{"formula": "gaseous Ga(O)H⁺", "case": "doublet, cation of: hydridooxogallium", "xc": "ωB97X-D3(BJ)", "zero-point vibrational energy [eV]": 0.243}
{"formula": "gaseous AlEt⁺", "case": "doublet, cation of: ethylaluminium", "xc": "ωB97X-D3(BJ)", "zero-point vibrational energy [eV]": 1.733, "harmonic frequency of the softest vibrational mode [cm-1]": 175, "highest harmonic vibrational frequency [cm-1]": 3160}